DFT results

Task: estimate the PBE0-D3(BJ) result for the gas-phase reaction MoOBr4 → MoOBr3 + Br.
Answer: Mo-Br distance to the leaving ligand in the reactant 2.439 Å, total Wiberg-Mayer bond order to the leaving ligand 0.89, relaxed force constant of the bond that breaks 161 N/m, Bader charge on the leaving ligand in the reactant -0.38 e and electronic dissociation energy to unrelaxed fragments 225 kJ/mol